Calculated properties

Hf$_5$Te$_4$ (No. 87); r2SCAN+rVV10; modulus of rigidity (G) 40 GPa; Young modulus 104 GPa
Zr2NiAs2 (P63/mmc); r2SCAN+rVV10; plasma frequency along the a axis 2.34 eV; plasma frequency along the b axis 2.34 eV; Drude plasma frequency for E ∥ c 2.39 eV; intraband plasma frequency maximised over crystal directions 2.39 eV
Na$_2$GeSe$_3$ (No. 14); phonons at Γ and the response to a field (r2SCAN); static relative permittivity supplied to AMSET 9.3; effective polar optical phonon energy ħω_po 19 meV
LiHfAu$_4$ (No. 12); r2SCAN with the coupling to phonons; electronic heat capacity coefficient γ$_{el}$ (r2SCAN functional) 6.88 mJ/(mol K²)
pseudowollastonite-type BaGeO$_3$ (No. 15); Meep, on r2SCAN with the gap of HSE06; 193 nm extinction ratio as a wire-grid polarizer 4.1 dB; WGP transmission T (λ = 193 nm) 76 %
Ge3Te4 (C2/m); r²SCAN; bulk modulus B$_0$ 17 GPa
W$_4$Mo$_5$ (No. 139); r²SCAN; bulk modulus B$_0$ 295 GPa
Nb$_4$NiGe (No. 97); r²SCAN; bulk modulus B$_0$ 197 GPa